DFT-PBEsol gives face-centered cubic silver (biaxially strained by -3% in the (001) plane) (remark: doubtful) an elastic strain energy of 9.644 meV per atom. TPSS gives c-boron phosphide (-1% [111] uniaxial strain) an elastic strain energy of 1.545 meV per atom and a longitudinal stress in uniaxial tension (+) or compression (−) of -4.141 GPa. PET-OMAD-S (machine-learned potential) gives chalcopyrite NaPN2 in I-42d (+1.5% biaxial strain in the (001) plane) an elastic strain energy of 2.966 meV per atom and an average in-plane stress (tensile positive) of 2.987 GPa. DFT-PBEsol predicts that antiperovskite Sr3NSb in Pm-3m (ε_biax = +2.4% in the (111) plane, all other strains zero) has an elastic strain energy of 11.38 meV per atom and an average in-plane stress (tensile positive) of 2.730 GPa. DFT-PBEsol gives cadmium diarsenide in I4_122 (biaxially strained by -0.8% in the (001) plane) an elastic strain energy of 0.735 meV per atom and an average in-plane stress (tensile positive) of -0.482 GPa. GFN1-xTB (tight binding) gives zincblende indium phosphide in F-43m (-0.5% [111] uniaxial strain) an elastic strain energy of 0.168 meV per atom and a longitudinal stress in uniaxial tension (+) or compression (−) of -0.422 GPa. GFN1-xTB (tight binding) gives rocksalt titanium carbide in Fm-3m (strained +1.12% in shear between [110] and [001]) an elastic strain energy of 0.535 meV per atom and a shear stress of 1.556 GPa. rigid-ion Morse (force field) predicts that rutile germanium dioxide in P4_2/mnm (biaxially strained by +4.5% in the (100) plane) has an elastic strain energy of 57.65 meV per atom and an average in-plane stress (tensile positive) of 20.59 GPa. GFN1-xTB (tight binding) gives BeTe in F-43m (+2.4% biaxial strain in the (110) plane) an elastic strain energy of 14.89 meV per atom and an average in-plane stress (tensile positive) of 4.499 GPa. Tersoff (force field) predicts that zinc oxide in F-43m (-4.5% [111] uniaxial strain) has an elastic strain energy of 11.09 meV per atom and a longitudinal stress in uniaxial tension (+) or compression (−) of -6.319 GPa. PET-OMat-S (machine-learned potential) predicts that w-boron nitride in P6_3mc (biaxially strained by -1% in the (10-10) plane) has an elastic strain energy of 3.756 meV per atom and an average in-plane stress (tensile positive) of -10.35 GPa. PET-MAD-S 1.6 (machine-learned potential) predicts that γ-magnesium orthosilicate (biaxially strained by +0.8% in the (001) plane) has an elastic strain energy of 1.323 meV per atom and an average in-plane stress (tensile positive) of 2.809 GPa. PET-OMat-S+D3(BJ) (machine-learned potential) gives HfSiC2 in P-4m2 (-1% [100] uniaxial strain) an elastic strain energy of 1.009 meV per atom and a longitudinal stress in uniaxial tension (+) or compression (−) of -2.615 GPa. DFT-PBEsol gives α-magnesium antimonide (-0.5% [11-20] uniaxial strain) an elastic strain energy of 0.108 meV per atom and a longitudinal stress in uniaxial tension (+) or compression (−) of -0.262 GPa. DFT-PBEsol gives marcasite-type iron diselenide (biaxially strained by -1.2% in the (100) plane) an elastic strain energy of 4.500 meV per atom and an average in-plane stress (tensile positive) of -3.736 GPa. spline MEAM (force field) gives molybdenum in Im-3m (biaxially strained by +0.8% in the (001) plane) an elastic strain energy of 2.963 meV per atom and an average in-plane stress (tensile positive) of 3.716 GPa.